DFT results

Task: estimate the PBEsol result for MnInAl2 (I4/mmm).
Answer: net magnetic moment 0.48 μB/atom

Q: What does PBEsol give for Ba2LaO6V (Fm-3m) (remark: without LO-TO splitting)?
A: The highest zone-center phonon frequency is 774 cm-1.